Calculated properties

Compound & Symmetry & System & Theory & Remark & Result \\
\hline
elementary step MoO₂Cl₂* + H* → MoO₂Cl* + HCl* on Mo(111) & - & - & optB88-vdW//rev-vdW-DF2 & the same calculation in rev-vdW-DF2 missed its lab check; probably too high; only an estimate, as no saddle converged; a reactant or product has no intact minimum & activation barrier from the separately adsorbed reactants 2.68 eV \\
AsInPt₅ & P4/mmm, tetragonal & relaxed using the r2SCAN functional & HSE & - & mean Fermi velocity 9.43 ×10⁵ m/s \\
CH₂CCHCCH₂* → CH₂CCHCCH* + H* on Ni/Si-terminated NiSi(111) & - & - & r2SCAN+rVV10//rev-vdW-DF2 & the same calculation in rev-vdW-DF2 missed its lab check; the surface itself rearranges & activation barrier from the adsorbed reactant 1.29 eV \\
otherwise clean Si(001)-2×1, strained by −1.5% in its plane & - & reaction H* + H* → H2(g) (recombinative desorption) at the two atoms of one dimer (Si-H and Si-H), 2.29 nm² cell & rev-vdW-DF2//r2SCAN+rVV10 & r2SCAN+rVV10 missed its lab check on barriers & activation barrier 2.31 eV; reverse barrier (from the adsorbed products) 0.60 eV \\
H₂O₂ + SiH(SiH₃)₂(SiH₂OH) reaction yielding H₂O + SiH(SiH₃)₂(OSiH₂OH) in water & - & 1 molar in pure water, molecules treated as undissociated, explicit solvent omitted & DLPNO-CCSD(T)/CBS//B3LYP-D4 plus ωB97M-V/SMD solvation & checked against only a few measurements & Gibbs energy of reaction at 25 °C -519.4 kJ/mol \\
β-Si₃N₄(0001) functionalized with NH₂ at 6.0/nm² and NH at 6.0/nm² & - & band of the symmetric C-H stretch of CH3 bonded to O (one mode per cell) at the reacting site after the step N-H* + Hf(MeCp)2Me(OMe) → N-Hf(MeCp)2(OMe)* + CH4, cell covering 1.5 square nanometres & GGA-PBEsol & not checked against measurements; the product may have lower forms & infrared intensity (per cell, field normal to the surface) 5.7 km/mol \\
reaction Al(CH3CH(CH2)CH3)(CH2CHCH2)* → Al(CH3CH(CH2)CH3)* + CH2CHCH2* on Al/Rh-terminated RhAl(110) & - & - & harmonic transition-state theory on RPBE//rev-vdW-DF2 & - & log10 of the forward rate constant in s⁻¹ (200 °C) 8.8; log10 of the forward rate constant in s⁻¹ (300 °C) 9.3; log10 of the forward rate constant in s⁻¹ (400 °C) 9.7; log10 of the backward rate constant in s⁻¹ (300 °C, per site at unit coverages) 5.3 \\
monolayer MoS₂ with 0.7 S atoms per nm² each replaced by 2 O & - & removal of one surface atom as SO(g), simulation cell with a 1.40 nm² cross-section parallel to the surface & rev-vdW-DF2//r2SCAN+rVV10 & not checked against measurements; an upper bound & removal energy (at the easiest site found, with any ligands taken from the surface) 3.67 eV \\